Calculated properties

1. SiH3SiHSiH3 adsorbate on a tetragonal WSi2(112) slab with Si termination and a pre-existing Br adlayer of 6.4 atoms nm⁻², A = 1.24 nm²: rev-vdW-DF2 (remark: this method missed its lab check on clean surfaces; the surface itself rearranges; the layer rearranges into a higher form than its reference, and a lower one may exist; the layer has a lower arrangement that the search missed) E_f (vs. SiH4(g), H2(g)) -0.37 eV, coverage-induced change in adsorption energy from the clean surface (positive if weaker) 0.76 eV
2. CNH2* on Al-terminated D0₂₃ (tI16) ZrAl3(110): rev-vdW-DF2 (remark: this method missed its lab check) formation energy relative to CH4(g), NH3(g) and H2(g) 1.69 eV
3. Co(CH3CH(CH3)NC(CH2)NCH(CH3)CH3) adsorbed on Co/Si-terminated CoSi2(110): optB88-vdW//rev-vdW-DF2 (remark: the same calculation in rev-vdW-DF2 missed its lab check) formation energy taking Co(s), CH4(g), NH3(g) and H2(g) as the reference states 4.96 eV
4. O interstitial in amorphous Ga-Zn-O (Ga:Zn = 5:1), at a site where it rests at charge 0 as a peroxide ion, with O bonded to Ga at 1.89 Å, and O bonded to Ga at 1.93 Å, Ga at 1.96 Å, Fermi level at the conduction band minimum, against ½O2: HISS (remark: a learned potential made the glass; not checked against measurements, and a related check on crystals missed; a single hole may be bound too weakly; one site in one model; a lower form of another sort isn't counted) formation energy in charge state -1 -0.17 eV
5. Cl-for-O substitution in amorphous In-Zn oxide with 1 In to every 5 Zn, at an O site with original In–O bond lengths of 2.04, 2.08 and 2.13 Å, E_F at the CBM, referenced to ½Cl2 and ½O2: HSE06 (relaxed in HSE06) (remark: a learned potential made the glass; not checked against measurements; one site in one model) formation energy in charge state +1 1.01 eV
6. C on Si's site near the interface of nitrided SiO2 on the polar faces of 4H-SiC, 1.1 Å into the 4H-SiC from interface 2, the C face, (000-1), of 4H-SiC against nitrided SiO2, at a site bonded to 2 C + 2 N, Fermi level at the VBM of 4H-SiC, against graphite and Si: HISS (remark: one site in one model; includes a wider rearrangement of the stack; not checked against measurements) defect formation energy in charge state 0 5.64 eV
7. oxygen interstitial near the heterointerface of an amorphous HfO2 film on amorphous InGaZnO4, 0.0 Å into the amorphous HfO2 from interface 1, bonded to 2 O at charge +2, bonded to 1 Ga + 1 Hf + 1 Zn at charge -2, Fermi level at the VBM of amorphous InGaZnO4, against O2 molecules: HSE (remark: one site in one model; its depth differs with its charge; not checked against measurements) defect formation energy in charge state +2 -1.44 eV
8. AlHI adsorbed on Al/Cu-terminated θ-CuAl2(101): r2SCAN+rVV10//rev-vdW-DF2 (remark: the same calculation in rev-vdW-DF2 missed its lab check) formation energy relative to Al(s) and HI(g) -1.69 eV
9. F_i in a-In-Ga-Zn-O (In:Ga:Zn = 2:1:1), site where it relaxes to a fluoride ion in charge state -1, F coordinated to two In atoms at 2.22 and 2.23 Å, E_F at the CBM, relative to ½F2: HSE06 (relaxed in HSE06) (remark: a learned potential made the glass; not checked against measurements; one site in one model) formation energy in charge state -1 -3.13 eV
10. CH3O(ads) on CH2CHCH2-precovered Mo(321) with a CH2CHCH2 areal density of 2.7 × 10^14 cm⁻², A = 1.11 nm²: r2SCAN+rVV10//rev-vdW-DF2 (remark: the same calculation in rev-vdW-DF2 missed its lab check on clean surfaces; the layer rearranges into a higher form than its reference, and a lower one may exist) formation energy relative to CH4(g), H2O(g) and H2(g) -0.58 eV, coverage-induced change in adsorption energy from the clean surface (positive if weaker) 0.31 eV
11. Rh(CH2CHCHCH2)Cp adsorbed on Rh(211) precovered with 7.9 O per nm², A = 1.78 nm²: rev-vdW-DF2 (remark: this method missed its lab check on clean surfaces) formation energy (against Rh(CH2CHCHCH2)Cp(g)) -1.94 eV, coverage-induced change in adsorption energy from the clean surface (positive if weaker) 1.90 eV
12. SiH2SiH2 adsorbed on a silicon-terminated Mo3Si(110) slab precovered with 5.9 oxygen atoms per nm², A = 1.35 nm²: r2SCAN+rVV10//rev-vdW-DF2 (remark: the same calculation in rev-vdW-DF2 missed its lab check on clean surfaces; an adsorbate has partly split) E_f (vs. SiH4(g), H2(g)) -1.69 eV, coverage-induced change in adsorption energy from the clean surface (positive if weaker) 0.32 eV
13. Cl_i in a-In-Ga-Zn-O (In:Ga:Zn = 2:1:2), at a site where it relaxes in charge state -1 to a chloride ion with one Cl–Zn bond of 2.36 Å and two Cl–In bonds of 2.58 and 2.83 Å, Fermi level at the CBM, relative to ½Cl2: DD-PBE0 (remark: a learned potential made the glass; not checked against measurements; one site in one model; includes a lasting rearrangement of the glass) formation energy in charge state -1 -1.83 eV
14. single Cl-for-O substitution in amorphous-phase In2O3, O site, host d(O–In) = 2.10, 2.18, 2.21, 2.22 Å, E_F = E_CBM, μ = ½E(Cl2) and ½E(O2): HSE06 (relaxed in HSE06) (remark: a learned potential made the glass; not checked against measurements; one site in one model; includes a lasting rearrangement of the glass) formation energy in charge state +1 0.85 eV
15. interstitial O near the interface of amorphous Hf0.5Zr0.5O2 on amorphous SiO2, 5.8 Å into the amorphous Hf0.5Zr0.5O2 from interface 2, bonded to 2 O at charge +2, bonded to 1 Hf + 2 Zr at charge -2, Fermi level at the VBM of amorphous Hf0.5Zr0.5O2, against O2 molecules: r²SCAN (remark: one site in one model; its depth differs with its charge; not checked against measurements) defect formation energy in charge state +2 -0.09 eV, defect formation energy in charge state +1 0.47 eV, defect formation energy in charge state -1 2.23 eV
16. O-vacancy defect in an a-In-Ta-O film composition of In:Ta = 5:1 (atomic), averaged over 4 sites having 3 In about the O site, Fermi energy at the conduction band edge, with respect to ½O2: HSE (remark: a learned potential made the glass; not checked against measurements; single trapped electrons weren't searched, and may be lower in hybrids) formation energy in charge state +2 3.05 eV
17. CH3N(CH3)CH2CHNCH adsorbed on Al-terminated NiAl(100): optB88-vdW//rev-vdW-DF2 (remark: the same calculation in rev-vdW-DF2 missed its lab check) formation energy relative to CH4(g), NH3(g) and H2(g) 3.29 eV
18. Mo2N(001) slab (β phase, Mo/N termination) with Mo(NH3)P(PF3)4 adsorbed: rev-vdW-DF2 (remark: this method missed its lab check) formation energy referenced to solid Mo and gas-phase HF, PH3, NH3 and H2 -12.07 eV
19. H_i near the a-Al2O3/1L-MoS2 interface, 2.4 Å into the amorphous Al2O3 from interface 1, bonded to 1 O at charge +1, bonded to 1 H at charge -1, Fermi level at the VBM of monolayer MoS2, against H2 molecules: r2SCAN+rVV10 (remark: one site in one model; the defect moves or rebonds away from this site; not checked against measurements) defect formation energy in charge state -1 2.91 eV
20. near-interface V_Al in a pseudomorphic Al0.5Ga0.5N/GaN(0001) heterostructure, 6.0 Å into the Al0.5Ga0.5N from interface 2, the N face, (000-1), of GaN against Al0.5Ga0.5N, at a site bonded to 4 N, Fermi level at the VBM of GaN, against fcc Al: HSE (remark: one site in one model; the defect moves or rebonds away from this site; not converged with the cell's size; a hybrid's energy for a metal is a doubtful reference; not checked against measurements) defect formation energy in charge state +4 7.80 eV, defect formation energy in charge state +3 7.65 eV
21. La on Si's site near the interface of SiO2 on Si0.75Ge0.25(001) strained to Si, 1.7 Å into the amorphous SiO2 from interface 1, at a site bonded to 4 O, Fermi level at the VBM of Si0.75Ge0.25, against double hcp La and Si: HISS (remark: one site in one model; a hybrid's energy for a metal is a doubtful reference; not checked against measurements) defect formation energy in charge state -1 0.71 eV
22. interstitial carbon close to the interface of Al2O3 with the (0001) face of 4H-SiC, 4.0 Å into the amorphous Al2O3 from interface 2, the C face, (000-1), of 4H-SiC against Al2O3, bonded to 1 Al + 2 O at charge +2, bonded to 5 Al at charge -4, Fermi level at the VBM of 4H-SiC, against graphite: HSE (remark: one site in one model; includes a wider rearrangement of the stack; its depth differs with its charge; not checked against measurements) defect formation energy in charge state -3 10.45 eV
23. interstitial O near the SiO2/Si0.5Ge0.5(001) interface, with Si0.5Ge0.5 strained to match Si, 0.1 Å into the Si0.5Ge0.5 from interface 1, bonded to 2 Si at charge 0, bonded to 2 Si at charge -2, Fermi level at the VBM of Si0.5Ge0.5, against O2 molecules: r²SCAN (remark: one site in one model; its rebonding leaves an atom further out short of a bond; not checked against measurements) defect formation energy in charge state -1 -1.29 eV, defect formation energy in charge state -2 -1.07 eV
24. HCOO(ads) on CO-precovered Ir(111) with a CO areal density of 7.8 × 10^14 cm⁻², A = 1.03 nm²: optB88-vdW//rev-vdW-DF2 (remark: the same calculation in rev-vdW-DF2 missed its lab check on clean surfaces) formation energy relative to H2O(g), CH4(g) and H2(g) 1.18 eV, coverage-induced change in adsorption energy from the clean surface (positive if weaker) 0.19 eV